bulk ZnTe (F-43m) in which Sb substitutes for 6.25% of the Te (N_Sb = 1.1×10²¹ cm⁻³), regular array of uncharged dopant atoms, r2SCAN+rVV10-optimized cell of the undoped host, spin-orbit effects omitted by HSE06 on r2SCAN geometries (remark: this method missed its lab check) => rise of the absorption edge (undoped host with as many holes in rigid bands) 0.465 eV, optical effective mass (undoped host with as many holes in rigid bands) 0.533 m_e, unscreened plasma energy (undoped host with as many holes in rigid bands) 1.70 eV
bulk ZnSe (F-43m) in which Br substitutes for 6.25% of the Se (N_Br = 1.4×10²¹ cm⁻³), periodic dopants in charge state q = 0, undoped lattice parameters from r2SCAN, w/o SOC by TASK on r2SCAN geometries (remark: the same calculation in HSE06 missed its lab check; the sampled k-points may miss some valleys) => rise of the absorption edge (undoped host with as many electrons in jellium) 1.284 eV, optical effective mass (undoped host with as many electrons in jellium) 0.426 m_e, unscreened plasma energy (undoped host with as many electrons in jellium) 2.11 eV
InP (F-43m) with Ca on 3.12% of the In sites (6.1×10²⁰ cm⁻³), periodic array of neutral dopants, at the undoped r2SCAN+rVV10 lattice, no spin-orbit coupling by DFT-r2SCAN (remark: the same calculation in HSE06 missed its lab check) => rise of the absorption edge (undoped host with as many holes in rigid bands) 0.324 eV, optical effective mass (undoped host with as many holes in rigid bands) 0.512 m_e, unscreened plasma energy (undoped host with as many holes in rigid bands) 1.28 eV
F-43m ZnTe host with sodium incorporated at 1.56% of the zinc lattice positions (2.8×10²⁰ cm⁻³), regular array of uncharged dopant atoms, r2SCAN+rVV10-optimized cell of the undoped host, spin-orbit effects omitted by LAK on r2SCAN geometries (remark: the same calculation in HSE06 missed its lab check) => rise of the absorption edge 0.162 eV, optical effective mass of the holes 0.572 m_e, unscreened plasma energy 0.818 eV
F-43m GaAs host with manganese incorporated at 3.12% of the gallium lattice positions (6.9×10²⁰ cm⁻³), periodic dopant array, charge state q = 0, cell fixed to the undoped r2SCAN lattice, local symmetry -43m, no SOC by DFT-r2SCAN (remark: the same calculation in HSE06 missed its lab check; the Fermi level is uncertain) => rise of the absorption edge 0.144 eV
substitutionally Nb-doped MgZnO2 (Pmc21, 12.5% of Mg sites, 2.6×10²¹ cm⁻³), ordered alloy, periodic dopants in charge state q = 0, undoped lattice parameters from r2SCAN, w/o SOC by LAK on r2SCAN geometries (remark: the same calculation in HSE06 missed its lab check) => rise of the absorption edge (undoped host with as many electrons in rigid bands) 1.577 eV, optical effective mass (undoped host with as many electrons in rigid bands) 0.596 m_e, unscreened plasma energy (undoped host with as many electrons in rigid bands) 2.47 eV
Ge (Fd-3m) with Zn on 3.12% of the Ge sites (1.4×10²¹ cm⁻³), periodic array of neutral dopants, at the undoped r2SCAN lattice, no spin-orbit coupling, conduction band edge taken at L by TASK on r2SCAN geometries (remark: the same calculation in HSE06 missed its lab check) => rise of the absorption edge (undoped host with as many holes in jellium) 1.373 eV, optical effective mass (undoped host with as many holes in jellium) 0.345 m_e, unscreened plasma energy (undoped host with as many holes in jellium) 3.31 eV
W-doped rutile GeO2 (P42/mnm) with 4.17% of the Ge sites substituted (1.5×10²¹ cm⁻³), periodic array of neutral dopants, undoped r2SCAN lattice, site symmetry mmm, no SOC by DFT-r2SCAN (remark: the same calculation in HSE06 missed its lab check; another form is close in energy, and other methods may prefer it; dopant states pin the Fermi level, so the carrier count is an estimate) => rise of the absorption edge (undoped host with as many electrons in rigid bands) 0.230 eV, optical effective mass (undoped host with as many electrons in rigid bands) 0.289 m_e, unscreened plasma energy (undoped host with as many electrons in rigid bands) 0.534 eV
wurtzite CdSe (P63mc) with I on 2.78% of the Se sites (4.9×10²⁰ cm⁻³), periodic array of neutral dopants, at the undoped r2SCAN+rVV10 lattice, no spin-orbit coupling by LAK on r2SCAN geometries (remark: the same calculation in HSE06 missed its lab check) => rise of the absorption edge (undoped host with as many electrons in rigid bands) 1.159 eV, optical effective mass (undoped host with as many electrons in rigid bands) 0.337 m_e, unscreened plasma energy (undoped host with as many electrons in rigid bands) 1.41 eV
carbon-doped GaAlAs2 (P-4m2) with [C_As] = 1.4×10²¹ cm⁻³ (6.25% of that sublattice), ordered alloy, periodic dopants in charge state q = 0, undoped lattice parameters from r2SCAN, w/o SOC by HSE06 on r2SCAN geometries (remark: this method missed its lab check) => rise of the absorption edge (undoped host with as many holes in rigid bands) 0.389 eV, optical effective mass (undoped host with as many holes in rigid bands) 0.494 m_e, unscreened plasma energy (undoped host with as many holes in rigid bands) 1.95 eV
F-43m CdTe host with chlorine incorporated at 6.25% of the tellurium lattice positions (9.0×10²⁰ cm⁻³), regular array of uncharged dopant atoms, r2SCAN+rVV10-optimized cell of the undoped host, spin-orbit effects omitted by LAK on r2SCAN geometries (remark: the same calculation in HSE06 missed its lab check; the sampled k-points may miss some valleys) => rise of the absorption edge (undoped host with as many electrons in jellium) 1.199 eV, optical effective mass (undoped host with as many electrons in jellium) 0.363 m_e, unscreened plasma energy (undoped host with as many electrons in jellium) 1.85 eV
Zn2SnO4 (P4122) with Ce at 1.5×10²¹ cm⁻³ on 6.25% of Zn sites, ordered neutral dopants, site CN = 4 (O neighbors), undoped-host lattice (r2SCAN), site sym. 2, w/o SOC by LAK on r2SCAN geometries (remark: the same calculation in HSE06 missed its lab check) => rise of the absorption edge (undoped host with as many electrons in rigid bands) 1.357 eV, optical effective mass (undoped host with as many electrons in rigid bands) 0.466 m_e, unscreened plasma energy (undoped host with as many electrons in rigid bands) 2.14 eV